Calculated properties

La3Bi2Se (lanthanum bismuth selenide) in P-3m1, (10-10) face, film thickness 3.9 Å; HSE06; calculated band gap: 0.00 eV
ordered Sn0.5Ge0.25Si0.25 in Ama2; r2SCAN; calculated band gap: 0.00 eV
ThAu2In, (110) film, about 12 Å thick, with Ag for the outermost Au; HSE06; calculated band gap: 0.00 eV
PbClBr in Pnma, (110) surface, 5.9 Å film; HSE06; calculated band gap: 4.35 eV
Ti6N5 in C2/m, (110) surface, 4.3 Å film; HISS; calculated band gap: 0.00 eV
V2GaB (vanadium gallium boride) in R3m; PBEsol; calculated band gap: 0.00 eV
GaSb (gallium antimonide), thin film exposing the (100) face, around 14 Å in thickness; rSCAN; calculated band gap: 0.00 eV
ordered HgSe0.5Te0.5 in P-4m2; r2SCAN; calculated band gap: 0.00 eV
Pd-Zn compound PdZn5 in P-62m, (10-10) face, film thickness 4.1 Å; r2SCAN; calculated band gap: 0.00 eV
Rb2TeSe2 (110) surface in Cmc21, film thickness 19.0 Å; N12-SX; calculated band gap: 1.83 eV
Sc6Ge2PTe3 (010) surface in C2/m, film thickness 11.8 Å; PBEsol; calculated band gap: 0.00 eV
ordered InP0.25As0.5Sb0.25 (100) surface in I-42m, film thickness 12.3 Å; r2SCAN+D3(BJ); calculated band gap: 0.00 eV
BeTlBr3 (beryllium thallium bromide) in C2/m, (001) face, film thickness 5.4 Å; r2SCAN+rVV10; calculated band gap: 4.17 eV
HfZrN2O in I4mm; LDA; calculated band gap: 1.63 eV
CdSn3Te4 (cadmium tin telluride) in P4/mmm, (110) face, film thickness 6.2 Å; PBEsol; calculated band gap: 0.00 eV; vs experimental value: CdSn3Te4 (rock salt, Fm-3m): optical gap 0.8 eV (film, direct, optical transmittance)
ordered Cs0.5Rb0.5Na2As0.5P0.5 in C2; HSE06; calculated band gap: 0.72 eV
ordered Cd0.125Hg0.125Zn0.75Se in Cm; HSEsol; calculated band gap: 1.40 eV
Ca2Pd6Sb (calcium palladium antimonide) in C2/m, (100) face, film thickness 19.0 Å; r2SCAN-L; calculated band gap: 0.00 eV
ordered Mg0.4Zn0.6S0.8Se0.2 (010) surface in Imm2, film thickness 7.8 Å; HISS; calculated band gap: 3.90 eV
Nb-Ni compound NbNi2, thin film exposing the (001) face, ~11 Å thick, indexed on the ordered crystal's axes, outermost Nb replaced by V; HSE06; calculated band gap: 0.00 eV
NbCu2Ga in P4/mmm; HSE06; calculated band gap: 0.00 eV
Y3C2 (yttrium carbide) in R-3m, (11-20) face, film thickness 5.4 Å; r2SCAN+SOC; calculated band gap: 0.00 eV
RbIF in I4/mmm; r2SCAN; calculated band gap: 1.70 eV
HfAu5 in C2/m, (110) surface, 14.4 Å film; PBEsol; calculated band gap: 0.00 eV